DFT results

Task: estimate the r2SCAN result for RbGeB3O7 (Pna21, no. 33).
Answer: me*[100] 0.53 m_e, electron effective mass along the b axis 0.61 m_e and effective electron mass in the c direction 0.70 m_e

Task: estimate the r2SCAN result for CsNa2CuO2 (I4/mmm).
Answer: bulk modulus B 42 GPa

Q: What does r²SCAN+rVV10 give for K2Na2ThSe4 (C2/m, no. 12)?
A: The energy separation ΔE to the next valence band is 0.00 eV.

Q: What does r²SCAN+U give for BaCrF4 (I4/mcm, no. 140)?
A: The elastic constant C11 is 73.0 GPa, the elastic constant C12 is 48.3 GPa, the elastic constant C13 is 52.3 GPa, the elastic constant C33 is 104 GPa, the elastic constant C44 is 20.9 GPa and the elastic constant C66 is 24.2 GPa.

Task: estimate the r²SCAN+rVV10 result for RbNaPa2S5 (I4/mcm).
Answer: transport spin polarization Pt 91 %

Q: What does r²SCAN with spin–orbit coupling give for CsMnInCl6 (P312, no. 149)?
A: The magnetocrystalline anisotropy constant is 0.0085 MJ/m³, the MCA energy is 0.015 meV per magnetic atom and the magnetization due to electron spin is 0.20 T.

Q: What does r2SCAN give for ScRuAl2 (P21/m, no. 11)?
A: The interband ε2 at 0.5 eV is 38, the interband ε2 at 0.75 eV is 35, the interband ε2 at 1 eV is 33, the interband ε2 at 1.25 eV is 28, the interband ε2 at 1.5 eV is 25 and the interband ε2 at 2 eV is 19.

Q: What does r²SCAN+rVV10 give for K3Nd(C2O4)3·3H2O (P-1, no. 2)?
A: The elastic constant C24 is 1.6 GPa, the elastic constant C25 is 5.7 GPa, the elastic constant C26 is 4.7 GPa, the elastic constant C34 is 3.5 GPa, the elastic constant C35 is 7.0 GPa and the elastic constant C36 is 2.2 GPa.

Task: estimate the r²SCAN+rVV10 result for Ga4SnSe7 (Pc).
Answer: average Ga Bader charge 1.06 e, average Sn Bader charge 0.94 e and average Se Bader charge -0.74 e

Task: estimate the r2SCAN result for BaPt2Sn2 (P21/m, no. 11).
Answer: interband ε2 at 3 eV 6.6 and interband ε2 at 5 eV 6.9

Task: estimate the HSE06 result for MnCrTeO6 (C2/c, no. 15).
Answer: computed smallest direct gap 1.50 eV and computed band gap with SOC 1.41 eV

Q: What does r2SCAN give for Ag6Sn5 (C2/c, no. 15)?
A: The ρλ product along the least favorable axis is 16.9 ×10⁻¹⁶ Ω m².